First-principles data

## Al [Fm-3m], cleavage through a sheet of Ca on Al sites in the (111) plane, 3.63 Ca per nm² or 1 per 4 primitive cells of the plane, neutral cell, cut between atomic planes 2.30 Å apart
RPBE on rescaled r²SCAN geometries results
remark: the same calculation in r2SCAN missed its lab check
relaxed ΔW_sep per Ca atom (bulk-to-surface E_seg, negative if embrittling): -1.05 eV
relative change in relaxed work of separation with respect to the pure crystal: -38.9 %